Simulation summary

## Si(001)-(2×1)-H surface with SB steps (unrebonded), reaction SiH3(g) + H* → SiH4(g) (abstraction by a radical) at a surface Si atom at a step's edge, 4.73 nm² simulation cell
HSE06-D3(BJ)//r²SCAN+rVV10 with a ωB97M-V cluster correction results
remark: not checked against measurements; the surface has already gained unpaired spins
adsorption energy before reaction (negative if bound): -0.37 eV

## silanol-terminated SiO2(101) in the α-cristobalite structure, αOH = 4.9 OH/nm² (single silanols only), reaction O-SiH(NMe2)2* + H → O-Si(NMe2)2* + H2 (hydrogen abstraction by a radical; following O-H* + SiH(NMe2)3 → O-SiH(NMe2)2* + HNMe2; the grafted Si is bonded to one O of the surface), 1.63 nm² simulation cell
r²SCAN+rVV10 results
remark: not checked against measurements
adsorption energy before reaction (negative if bound): -0.05 eV
reaction energy (from the separated reactants to the separated products): -0.55 eV
reaction energy (from the separated reactants to the adsorbed products, before desorption): -0.59 eV
desorption energy of the gaseous product: 0.04 eV